DFT results

At the revPBE level, a sheet of ZrPtS<sub>2</sub>Se<sub>2</sub> (+1.5% in-plane uniaxial strain perpendicular to the shortest lattice vector) (remark: doubtful) shows a conduction band minimum below the vacuum level of 4.69 eV.
At the PBE0@PBE level, a sheet of In<sub>8</sub>Te<sub>4</sub>Se<sub>3</sub>S (biaxial strain ε<sub>∥</sub> = +3%) (remark: doubtful) shows a conduction band minimum below the vacuum level of 3.88 eV.
According to SCAN, a sheet of ordered Sn<sub>0.5</sub>Ge<sub>0.5</sub>Se<sub>2</sub> (biaxial strain ε<sub>∥</sub> = +1.2%) has a conduction band minimum below the vacuum level of 5.61 eV.
At the DFT (PBEsol) level, a sheet of BiCl<sub>3</sub> (biaxial strain ε<sub>∥</sub> = -1.2%) shows a conduction band minimum below the vacuum level of 4.26 eV.
According to DFT-LDA, a sheet of GeSb<sub>2</sub>S<sub>2</sub>Te<sub>2</sub> (biaxial strain ε<sub>∥</sub> = +0.8%) (remark: doubtful) has a conduction band minimum below the vacuum level of 5.79 eV.
According to HSE06@PBE, a sheet of BiSbGa<sub>2</sub>Te<sub>6</sub> (biaxial strain ε<sub>∥</sub> = +1.5%) (remark: doubtful) has a conduction band minimum below the vacuum level of 4.46 eV.
According to DFT (PBEsol), a sheet of Re3Te2Se2Br (+0.5% biaxial strain in its plane) has a conduction band minimum below the vacuum level of 5.04 eV.
At the HSE06@PBE level, a sheet of SnBiInTe<sub>4</sub> (biaxial strain ε<sub>∥</sub> = -0.75%) (remark: doubtful) shows a conduction band minimum below the vacuum level of 4.39 eV.
According to WC, a sheet of GeSiCS (remark: doubtful) has a conduction band minimum below the vacuum level of 3.30 eV.
At the PBEsol+SOC level, a sheet of PtSe<sub>2</sub> shows a conduction band minimum below the vacuum level of 4.34 eV.
According to SCAN, a sheet of GeSc<sub>2</sub>Te<sub>4</sub> (+0.8% uniaxial strain along the shortest lattice vector) has a conduction band minimum below the vacuum level of 4.50 eV.
According to DFT (PBE), a sheet of AlN has a conduction band minimum below the vacuum level of 2.43 eV.